First-principles data

- melt-quenched amorphous InGaZnO$_4$ (quench rate 270 K/ps), O atom (bonded to 1 In and 2 Ga; 3.19 Å from the defect) at an O vacancy (charge 0; the missing O was bonded to 1 In, 1 Ga and 2 Zn; nearest metals In at 1.6 Å, Zn at 1.8 Å, Ga at 2.3 Å, Zn at 2.8 Å and Ga at 3.4 Å): HSE06 on r2SCAN geometries (remark: such values missed their lab check; a learned potential made the glass) oxygen-17 quadrupolar coupling C_Q 4.85 MHz